Computed values

When FeLiCl4 in Fdd2 is calculated with r2SCAN+U, the volume per atom is 20.6 Å3/atom. When Tl3Pd2IrY3 in P-62m is calculated with r2SCAN meta-GGA, the volume per atom is 22.1 Å3/atom. When NaRb2AsF6 in Fm-3m is calculated with HSE06 hybrid DFT, the volume per atom is 16.5 Å3/atom. When MnMg2O3 in P2/c is calculated with HSE06 hybrid DFT, the volume per atom is 9.8 Å3/atom.